We ran r²SCAN+rVV10 on the neutral tellurium self-interstitial (Te_i) in MnTe2S6 (C2/m) (27-atom cell) (remark: doubtful) and found that its net spin moment of the cell is 9 μB.
When Ru substituting for Zn in Cu2ZnSnS4 (I-4) (1 in 5) is calculated with BLYP, the net spin moment of the cell is 0.002 μB and the largest spin moment on one atom is 0.001 μB.
We ran PBEsol+U on a neutral Al-on-Zn antisite in ZnCrAlS4 (Imma) (28-atom cell) and found that its net spin moment of the cell is 13 μB and its largest spin moment on one atom is 3.418 μB.
We ran DFT (PBEsol) on a neutral Ba vacancy in Ba2PI (R-3m) (28-atom cell) and found that its net spin moment of the cell is 2 μB and its largest spin moment on one atom is 0.410 μB.
We ran r²SCAN+rVV10 on a cobalt substitutional on zinc (Co_Zn) in zincblende ZnS (12.5% Co) and found that its net spin moment of the cell is 3 μB and its largest spin moment on one atom is 2.422 μB.
We ran SOGGA11 on Au substituting for Co in Mn2CoAl (F-43m) (12.5% Au) (remark: doubtful: the moment doesn't fit the electron count, so bands are partly filled on this k-mesh) and found that its net spin moment of the cell is 17.66 μB and its largest spin moment on one atom is 2.627 μB.
When a neutral vacant beryllium site (Va_Be) in BeCdSe2 (I-42d) (32-atom cell) is calculated with HSE12s (remark: doubtful), the net spin moment of the cell is 0.250 μB and the largest spin moment on one atom is 0.050 μB.
We ran r2SCAN meta-GGA on a neutral fluorine interstitial defect (F_i) in cubic BaZrO3 (Pm-3m) (40-atom cell) and found that its net spin moment of the cell is 1 μB and its largest spin moment on one atom is 0.621 μB.
When a neutral vacant tin site (Va_Sn) in SnSi5C6 (P-4m2) (48-atom cell) is calculated with MS0 (remark: doubtful: the moment doesn't fit the electron count, so bands are partly filled on this k-mesh), the net spin moment of the cell is 1 μB and the largest spin moment on one atom is 0.107 μB.
When a neutral I vacancy (site 1 of 3) in Sc2I3 (C2/m) (30-atom cell) is calculated with r²SCAN+D3(BJ)-ATM, the net spin moment of the cell is 1 μB and the largest spin moment on one atom is 0.257 μB.
When Bi substituting for Sr in rock-salt SrO (Fm-3m) (1 in 16) is calculated with DFT (PBEsol) (remark: doubtful: the moment doesn't fit the electron count, so bands are partly filled on this k-mesh), the net spin moment of the cell is 0.776 μB and the largest spin moment on one atom is 0.025 μB.
When a neutral vacant germanium site (Va_Ge) (site 2 of 2) in ordered Zr0.5Ti0.5GeO4 (P2) (24-atom cell) is calculated with PBEsol+SOC, the net spin moment of the cell is 3.999 μB, the largest spin moment on one atom is 0.584 μB and the largest orbital moment on one atom, in size is 0.003 μB.